DFT results

Task: estimate the RPBE result for the (001) surface plane of ScRuSn (#139) (remark: on (001), O next to Sc, H to Sc and Sn).
Answer: dissociative adsorption barrier of gas-phase H$_{2}$O (RPBE) 0.41 eV, RPBE energy barrier for H$_{2}$O dissociation from the molecularly adsorbed state 0.94 eV and DFT-RPBE transition state energy for dissociative chemisorption of H$_{2}$O 0.41 eV